Computed values

Formula & Case & Method & Remark & ε(+2/0) − E_VBM, a-InGaZnO4 [eV] \\
\hline
O vacancy near the amorphous SiO2/amorphous InGaZnO4 interface (model 2) & layer: amorphous InGaZnO4, distance from interface 2: 2.1 Å, bonded atoms: 1 Ga + 2 In + 1 Zn & HISS & one site in one model; one charge is only metastable; the glass itself may hold the carrier; not converged with the cell's size; a lower structure may be missing; the same calculation in HSE06 missed its lab check & 4.12 \\